hydroxylated m-ZrO$_2$($\bar{1}$11) slab carrying 4.5 bridging OH per nm², reaction Zr(NMe2)4 → Zr(NMe2)3* + NMe2* (Zr(NMe2)4 = tetrakis(dimethylamido)zirconium) at a full inhibitor layer of (dimethylamino)trimethylsilane (bound by SiMe3(NMe2) + H* → SiC3H9* + C2H7N; 3.0 per nm²), less one molecule per cell,, 1.33 nm² periodic slab model; optB88-vdW//r²SCAN+rVV10 (remark: not checked against measurements; from a constrained structure, not a true saddle; other bonds change too); transition-state energy relative to the separated reactants -0.43 eV; surface reaction barrier starting from the adsorbed state 0.80 eV; ΔE‡ shift of the TS level by the inhibitor (inhibited − uninhibited, best site on each) 1.01 eV
non-crystalline HfO$_2$ with 6.7 surface OH groups per square nanometer, reaction [CH3O3S]* + Hf(NMe2)4 → NMe2* + [CH3O3S]Hf(NMe2)3* (Hf(NMe2)4 = tetrakis(dimethylamido)hafnium) at a full inhibitor layer of methanesulfonic acid (bound by MeSO3H + OH* → CH3SO3* + H2O; 4.2 per nm²), less one molecule per cell,, 1.19 nm² periodic slab model; r²SCAN+rVV10 (remark: not checked against measurements; from a constrained structure, not a true saddle; one patch of a glass that a learned potential made; the reference layer relaxed to a lower form); transition-state energy relative to the separated reactants -0.25 eV; surface reaction barrier starting from the adsorbed state 0.65 eV
W(110) (clean surface), reaction SiH3(NiPr2) → SiH2(NiPr2)* + H* (SiH3(NiPr2) = (diisopropylamino)silane) at a full inhibitor layer of aniline (bound by aniline → C6H6N* + ½ H2; 2.0 per nm²), 1.48 nm² periodic slab model; rev-vdW-DF2//r²SCAN+rVV10 (remark: not checked against measurements); transition-state energy relative to the separated reactants -3.18 eV; surface reaction barrier starting from the adsorbed state 0.02 eV; energy of the adsorbed products relative to the separated reactants -3.53 eV
non-crystalline SiO$_2$ with 4.1 surface OH groups per square nanometer, reaction O-[C4H12NSi]* + MoCp2H2 → O-MoH(C5H5)2* + [C4H12NSi]H (MoCp2H2 = bis(cyclopentadienyl)dihydridomolybdenum) at a full inhibitor layer of bis(dimethylamino)dimethylsilane (bound by SiMe2(NMe2)2 + H* → SiC4H12N* + C2H7N; 2.1 per nm²), less one molecule per cell,, 1.45 nm² periodic slab model; r²SCAN+rVV10 (remark: not checked against measurements; an unconfirmed saddle; one patch of a glass that a learned potential made; the reference layer relaxed to a lower form; the slab has a lower form); transition-state energy relative to the separated reactants 2.28 eV; surface reaction barrier starting from the adsorbed state 3.02 eV
non-crystalline InGaZnO$_4$ with 6.9 surface OH groups per square nanometer, reaction O-H* + Hf(NMe2)4 → O-Hf(NMe2)3* + HNMe2 (Hf(NMe2)4 = tetrakis(dimethylamido)hafnium) at a full inhibitor layer of butanethiol (bound by BuSH + OH* → C4H9S* + H2O; 5.2 per nm²), less one molecule per cell,, 1.16 nm² periodic slab model; optB88-vdW//r²SCAN+rVV10 (remark: not checked against measurements; a surface atom is drawn up, over an unknown barrier; an unconfirmed saddle; one patch of a glass that a learned potential made; the slab has a lower form); transition-state energy relative to the separated reactants 0.56 eV; surface reaction barrier starting from the adsorbed state 1.46 eV; ΔE‡ shift of the TS level by the inhibitor (inhibited − uninhibited, best site on each) 2.55 eV
Ru(0001) (clean surface), reaction Ru(tmm)(CO)3 → C7H5O3Ru* + H* (by C-H scission; Ru(tmm)(CO)3 = tricarbonyl(trimethylenemethane)ruthenium) at a full inhibitor layer of acetylacetone (enol) (bound by Hacac → C5H7O2* + ½ H2; 2.5 per nm²), less one molecule per cell,, 1.57 nm² periodic slab model; r²SCAN+rVV10 (remark: not checked against measurements; the top may be a constrained point on the way into the layer); transition-state energy relative to the separated reactants -0.68 eV; ΔE‡ shift of the TS level by the inhibitor (inhibited − uninhibited, best site on each) 2.95 eV
non-crystalline Al$_2$O$_3$ with 7.2 surface OH groups per square nanometer, reaction InCp → In* + C5H5* (InCp = (cyclopentadienyl)indium), 1.11 nm² periodic slab model; r²SCAN+rVV10 (remark: this method missed its lab check on barriers; a higher saddle may lie on the way; one patch of a glass that a learned potential made; other bonds change too; the slab has a lower form); transition-state energy relative to the separated reactants -0.08 eV
amorphous Si$_3$N$_4$ with surface densities of 4.3 NH$_2$ and 4.3 NH per nm², reaction [C11H19O2]* + HfCp(NMe2)3 → NMe2* + [C11H19O2]Hf(C5H5)(NMe2)2 (HfCp(NMe2)3 = (cyclopentadienyl)tris(dimethylamido)hafnium) at a full inhibitor layer of 2,2,6,6-tetramethyl-3,5-heptanedione (enol) (bound by Hthd + NH2* → C11H19O2* + NH3; 1.7 per nm²), 1.16 nm² periodic slab model; optB88-vdW//r²SCAN+rVV10 (remark: not checked against measurements; from a constrained structure, not a true saddle; its edge-sharing tetrahedra may be unusually reactive; one patch of a glass that a learned potential made; the slab has a lower form); transition-state energy relative to the separated reactants 6.69 eV; surface reaction barrier starting from the adsorbed state 7.71 eV
pristine TiN(100), reaction [C2H5O]* + RuCp2 → C5H5* + [C2H5O]Ru(C5H5) (RuCp2 = bis(cyclopentadienyl)ruthenium) at a full inhibitor layer of ethanol (bound by EtOH → C2H5O* + ½ H2; 6.7 per nm²), less one molecule per cell,, 1.78 nm² periodic slab model; r²SCAN+rVV10 (remark: not checked against measurements; a lower path may exist; from a constrained structure, not a true saddle); transition-state energy relative to the separated reactants 4.02 eV
Cu(111) (clean surface), reaction Ru(EtCp)2 → Ru(EtCp)* + EtCp* (Ru(EtCp)2 = bis(ethylcyclopentadienyl)ruthenium) at a full inhibitor layer of methanesulfonic acid (bound by MeSO3H → CH3SO3* + ½ H2; 5.4 per nm²), less one molecule per cell,, 1.48 nm² periodic slab model; r²SCAN+rVV10 (remark: not checked against measurements; a surface atom is drawn up, over an unknown barrier; from a constrained structure, not a true saddle; the inhibitors move aside, over an unknown barrier; the reference layer relaxed to a lower form); transition-state energy relative to the separated reactants 2.32 eV; surface reaction barrier starting from the adsorbed state 3.16 eV; ΔE‡ shift of the TS level by the inhibitor (inhibited − uninhibited, best site on each) 2.45 eV
amorphous MoO$_3$ with 4.1 × 10¹⁴ OH/cm² (model of Mo native oxide), reaction O-H* + Hf(NMe2)4 → O-Hf(NMe2)3* + HNMe2 (Hf(NMe2)4 = tetrakis(dimethylamido)hafnium) at a full inhibitor layer of aniline (bound by aniline + OH* → C6H6N* + H2O; 2.7 per nm²), 1.46 nm² periodic slab model; rev-vdW-DF2//r²SCAN+rVV10 (remark: not checked against measurements; a structure isn't fully relaxed; from a constrained structure, not a true saddle; its electronic state is in doubt; one patch of a glass that a learned potential made); transition-state energy relative to the separated reactants -0.31 eV; surface reaction barrier starting from the adsorbed state 1.19 eV
bare Mo(110), reaction [C4H9O3P]H* + MoCl5 → [C4H9O3P]MoCl4* + HCl at a full inhibitor layer of butylphosphonic acid (bound by BuPO3H2 → PC4H10O3* + ½ H2; 5.9 per nm²), less one molecule per cell,, 1.54 nm² cell; r²SCAN+rVV10 (remark: not checked against measurements; from a constrained structure, not a true saddle; the reference layer relaxed to a lower form); transition-state energy relative to the separated reactants 0.19 eV